Calculated properties

When V6Ga2H (space group No. 115) is calculated with r²SCAN, the heat of formation is -0.26 eV/atom.

When ScIr3B (space group No. 221) is calculated with r²SCAN, the heat of formation is -0.70 eV/atom.

We ran r²SCAN on Ti4Ta2C5 (space group No. 12) and found that its heat of formation is -0.96 eV/atom.

We ran r²SCAN on calcite-type CrBO3 and found that its heat of formation is -2.52 eV/atom.

We ran r²SCAN on MnAl2Si (space group No. 136) and found that its heat of formation is -0.16 eV/atom.

We ran r²SCAN on Y3TaN4 (space group No. 65) and found that its heat of formation is -1.74 eV/atom.

We ran r²SCAN on YCoC (space group P42/mmc) and found that its heat of formation is -0.37 eV/atom.

When TiTaC2 (space group No. 166) is calculated with r²SCAN, the heat of formation is -0.90 eV/atom.